DFT results

SiH4* on Si-terminated RhSi(011) (MnP prototype, b < a < c) at a preadsorbed Cl coverage of 8.8 nm⁻², 1.58 nm² cell
functional: rev-vdW-DF2
d(Si–H) in the adsorbate: 1.49 Å